Pt7Al3 [C2/m] by r²SCAN -> interband ε2 (3 eV) 14, interband ε2 (5 eV) 6.7
ScRh$_6$Sb$_4$ [No. 187] by r²SCAN -> interband ε2 (0.5 eV) 33, interband ε2 (0.75 eV) 32, interband ε2 (1 eV) 23, interband ε2 (1.25 eV) 21, interband ε2 (1.5 eV) 23, interband ε2 (2 eV) 20